First-principles data

1. the reaction Mo(PhEt)2* → Mo(cyclo[C(CHCH3)CHCHCHCHCH])(PhEt)* + H* on Mo(110) precovered with 9.1 O per nm², 1.75 nm² cell, PhEt: ethylbenzene: harmonic transition-state theory on rev-vdW-DF2 (remark: this method missed its lab check on clean surfaces' barriers; includes a transfer of charge that depends on the cell, and is probably overstated) log10 of the forward rate constant in s⁻¹ (200 °C) 7.6, log10 of the forward rate constant in s⁻¹ (300 °C) 8.5, log10 of the forward rate constant in s⁻¹ (400 °C) 9.2
2. reaction Ru(EtCp)2* + H* → Ru(EtCp)* + EtCpH* on Ru(10-15), EtCpH: 1-ethylcyclopentadiene: harmonic transition-state theory on RPBE//rev-vdW-DF2 (remark: the saddle is only one stage's, and another may be higher; DFT didn't follow the whole path) log10 of the forward rate constant in s⁻¹ (200 °C, per site at unit coverages) 0.7, log10 of the forward rate constant in s⁻¹ (300 °C, per site at unit coverages) 2.7, log10 of the forward rate constant in s⁻¹ (400 °C, per site at unit coverages) 4.1, log10 of the backward rate constant in s⁻¹ (300 °C, per site at unit coverages) -14.9
3. the reaction Hf(N(CH3)2)(NH3)* → Hf(N(CH3)2)(NH2)* + H* on Hf/N-terminated HfN(100): harmonic transition-state theory on RPBE//rev-vdW-DF2 (remark: the program warned about an electronic state; the barrier may be too low, as DFT didn't follow the whole path) log10 of the forward rate constant in s⁻¹ (200 °C) 10.9, log10 of the forward rate constant in s⁻¹ (300 °C) 11.1, log10 of the forward rate constant in s⁻¹ (400 °C) 11.3, log10 of the backward rate constant in s⁻¹ (300 °C, per site at unit coverages) -2.8
4. the reaction Ti(CH3C(CH3)O)* → Ti* + CH3C(CH3)O* on Al-terminated γ-TiAl(110): harmonic transition-state theory on RPBE//rev-vdW-DF2 (remark: may include the slab's own magnetism) log10 of the forward rate constant in s⁻¹ (200 °C) -4.1, log10 of the forward rate constant in s⁻¹ (300 °C) -1.1, log10 of the forward rate constant in s⁻¹ (400 °C) 1.0, log10 of the backward rate constant in s⁻¹ (300 °C, per site at unit coverages) 7.7
5. the reaction CH3CHCH2* → CH3CHCH* + H* on Rh(111): harmonic transition-state theory on rev-vdW-DF2 (remark: this method missed its lab check on barriers) log10 of the forward rate constant in s⁻¹ (200 °C) 9.7, log10 of the forward rate constant in s⁻¹ (300 °C) 10.3, log10 of the forward rate constant in s⁻¹ (400 °C) 10.7, log10 of the backward rate constant in s⁻¹ (300 °C, per site at unit coverages) 8.1, log10 of the reaction probability per collision from the gas (300 °C) 0.0
6. bond scission in NH2* yielding NH* + H* on hexagonal MoSi2(10-11) terminated by Si atoms: harmonic transition-state theory on rev-vdW-DF2 (remark: this method missed its lab check on barriers) log10 of the forward rate constant in s⁻¹ (200 °C) 1.0, log10 of the forward rate constant in s⁻¹ (300 °C) 3.2, log10 of the forward rate constant in s⁻¹ (400 °C) 4.7, log10 of the backward rate constant in s⁻¹ (300 °C, per site at unit coverages) 3.3
7. the reaction CHCHCHCCHO* + O* → CCHCHCCHO* + OH* on Ir(111): harmonic transition-state theory on rev-vdW-DF2 (remark: this method missed its lab check on barriers) log10 of the forward rate constant in s⁻¹ (200 °C, per site at unit coverages) -0.9, log10 of the forward rate constant in s⁻¹ (300 °C, per site at unit coverages) 1.6, log10 of the forward rate constant in s⁻¹ (400 °C, per site at unit coverages) 3.3, log10 of the backward rate constant in s⁻¹ (300 °C, per site at unit coverages) 3.2
8. the reaction CH3C(O)CHC(CH2)O* → CH3CCHC(CH2)O* + O* on Si-terminated NiSi2(111): harmonic transition-state theory on RPBE//rev-vdW-DF2 log10 of the forward rate constant in s⁻¹ (200 °C) -1.2, log10 of the forward rate constant in s⁻¹ (300 °C) 1.1, log10 of the forward rate constant in s⁻¹ (400 °C) 2.7, log10 of the backward rate constant in s⁻¹ (300 °C, per site at unit coverages) 1.6
9. fragmentation of surface-bound SiFCH3 into surface-bound CH3 and SiF on the Si-terminated (021) plane of C49-type TiSi2 (a shortest, b longest): harmonic transition-state theory on RPBE//rev-vdW-DF2 log10 of the forward rate constant in s⁻¹ (200 °C) -1.5, log10 of the forward rate constant in s⁻¹ (300 °C) 0.9, log10 of the forward rate constant in s⁻¹ (400 °C) 2.6, log10 of the backward rate constant in s⁻¹ (300 °C, per site at unit coverages) -0.8
10. Br loss from adsorbed MoO2Br2 to give MoO2Br* and Br* on β-Mo2N(001) with Mo/N termination: harmonic transition-state theory on optB88-vdW//rev-vdW-DF2 (remark: the same calculation in rev-vdW-DF2 missed its lab check on barriers; it probably has a faster way to split) log10 of the forward rate constant in s⁻¹ (200 °C) 10.9, log10 of the forward rate constant in s⁻¹ (300 °C) 11.2, log10 of the forward rate constant in s⁻¹ (400 °C) 11.4, log10 of the backward rate constant in s⁻¹ (300 °C, per site at unit coverages) 11.3, log10 of the reaction probability per collision from the gas (300 °C) 0.0
11. the reaction CH3CCH* → CH3CC* + H* on Al/Sc-terminated Al3Sc(111): harmonic transition-state theory on r2SCAN+rVV10//rev-vdW-DF2 (remark: the same calculation in rev-vdW-DF2 missed its lab check on barriers) log10 of the forward rate constant in s⁻¹ (200 °C) -0.8, log10 of the forward rate constant in s⁻¹ (300 °C) 1.7, log10 of the forward rate constant in s⁻¹ (400 °C) 3.4, log10 of the backward rate constant in s⁻¹ (300 °C, per site at unit coverages) 2.8, log10 of the reaction probability per collision from the gas (300 °C) 0.0
12. CH3N(CH2)CH2CN(CH)CH3(ads) → CH3N(CH)CH2CN(CH)CH3(ads) + H(ads) on CoAl(110) with mixed Al/Co termination: harmonic transition-state theory on rev-vdW-DF2 (remark: this method missed its lab check on barriers) log10 of the forward rate constant in s⁻¹ (200 °C) 9.2, log10 of the forward rate constant in s⁻¹ (300 °C) 9.9, log10 of the forward rate constant in s⁻¹ (400 °C) 10.4, log10 of the backward rate constant in s⁻¹ (300 °C, per site at unit coverages) 7.3
13. reaction of adsorbed Ru(C2H5)F4 with adsorbed H to form adsorbed RuF4 and adsorbed C2H6 on the Al-terminated (100) facet of RuAl: harmonic transition-state theory on rev-vdW-DF2 (remark: this method missed its lab check on barriers; the saddle is only one stage's, and another may be higher; a much lower path may exist; DFT didn't follow the whole path) log10 of the forward rate constant in s⁻¹ (200 °C, per site at unit coverages) -1.3, log10 of the forward rate constant in s⁻¹ (300 °C, per site at unit coverages) 1.2, log10 of the forward rate constant in s⁻¹ (400 °C, per site at unit coverages) 2.9, log10 of the backward rate constant in s⁻¹ (300 °C, per site at unit coverages) -2.2
14. Langmuir–Hinshelwood reaction of TaNCl2* with H* yielding TaNCl* and HCl* on N-terminated epsilon-TaN(10-11): harmonic transition-state theory on rev-vdW-DF2 (remark: this method missed its lab check on barriers; only an estimate, as no saddle converged; a reactant or product has no intact minimum) log10 of the forward rate constant in s⁻¹ (200 °C, per site at unit coverages) -29.8, log10 of the forward rate constant in s⁻¹ (300 °C, per site at unit coverages) -22.3, log10 of the forward rate constant in s⁻¹ (400 °C, per site at unit coverages) -17.1
15. CH3CH2CH2C* dissociation to CH3CH2CHC* + H* at the (110) surface of tungsten: harmonic transition-state theory on rev-vdW-DF2 (remark: this method missed its lab check on barriers) log10 of the forward rate constant in s⁻¹ (200 °C) 9.6, log10 of the forward rate constant in s⁻¹ (300 °C) 10.2, log10 of the forward rate constant in s⁻¹ (400 °C) 10.6, log10 of the backward rate constant in s⁻¹ (300 °C, per site at unit coverages) 7.7
16. the reaction cyclo[CH2CH2CH2CHCH]* → cyclo[CH2CH2CHCHCH]* + H* on Co/Si-terminated CoSi2(110): harmonic transition-state theory on RPBE//rev-vdW-DF2 log10 of the forward rate constant in s⁻¹ (200 °C) 3.3, log10 of the forward rate constant in s⁻¹ (300 °C) 5.0, log10 of the forward rate constant in s⁻¹ (400 °C) 6.2, log10 of the backward rate constant in s⁻¹ (300 °C, per site at unit coverages) 10.4, log10 of the reaction probability per collision from the gas (300 °C) -9.8
17. *CH3OH + *Cl → *CH3O + *HCl on Ni(111): harmonic transition-state theory on RPBE//rev-vdW-DF2 log10 of the forward rate constant in s⁻¹ (200 °C, per site at unit coverages) 0.4, log10 of the forward rate constant in s⁻¹ (300 °C, per site at unit coverages) 2.7, log10 of the forward rate constant in s⁻¹ (400 °C, per site at unit coverages) 4.2, log10 of the backward rate constant in s⁻¹ (300 °C, per site at unit coverages) 10.3
18. AlH3F* + TaF4* -> TaHF4* + AlH2F* on Al-terminated Al3Ta (110): harmonic transition-state theory on rev-vdW-DF2 (remark: this method missed its lab check on barriers; the saddle is mainly another motion than the bond's breaking) log10 of the forward rate constant in s⁻¹ (200 °C, per site at unit coverages) 9.7, log10 of the forward rate constant in s⁻¹ (300 °C, per site at unit coverages) 10.3, log10 of the forward rate constant in s⁻¹ (400 °C, per site at unit coverages) 10.8, log10 of the backward rate constant in s⁻¹ (300 °C, per site at unit coverages) 8.9
19. reaction AlH(dmap)* → Al(dmap)* + H* on Al/Ni-terminated NiAl(110), dmap: 1-dimethylamino-2-propoxide: harmonic transition-state theory on r2SCAN+rVV10//rev-vdW-DF2 (remark: the same calculation in rev-vdW-DF2 missed its lab check on barriers) log10 of the forward rate constant in s⁻¹ (200 °C) 13.0, log10 of the forward rate constant in s⁻¹ (300 °C) 13.1, log10 of the forward rate constant in s⁻¹ (400 °C) 13.1, log10 of the backward rate constant in s⁻¹ (300 °C, per site at unit coverages) 10.9
20. reaction NH* + O* → OH* + N* on Al-terminated θ-CuAl2(001): harmonic transition-state theory on rev-vdW-DF2 (remark: this method missed its lab check on barriers) log10 of the forward rate constant in s⁻¹ (200 °C, per site at unit coverages) -6.4, log10 of the forward rate constant in s⁻¹ (300 °C, per site at unit coverages) -3.0, log10 of the forward rate constant in s⁻¹ (400 °C, per site at unit coverages) -0.7, log10 of the backward rate constant in s⁻¹ (300 °C, per site at unit coverages) 8.0
21. reaction AlH(acac)* → Al(acac)* + H* on Cu(111), acac: acetylacetonate: harmonic transition-state theory on RPBE//rev-vdW-DF2 log10 of the forward rate constant in s⁻¹ (200 °C) 13.0, log10 of the forward rate constant in s⁻¹ (300 °C) 13.1, log10 of the forward rate constant in s⁻¹ (400 °C) 13.1, log10 of the backward rate constant in s⁻¹ (300 °C, per site at unit coverages) 11.8
22. dissociation of Al(N(CH3)2)F* into Al(N(CH3)2)* and F* on Al/Ir-terminated IrAl(110): harmonic transition-state theory on RPBE//rev-vdW-DF2 log10 of the forward rate constant in s⁻¹ (200 °C) 3.5, log10 of the forward rate constant in s⁻¹ (300 °C) 5.3, log10 of the forward rate constant in s⁻¹ (400 °C) 6.6, log10 of the backward rate constant in s⁻¹ (300 °C, per site at unit coverages) 11.1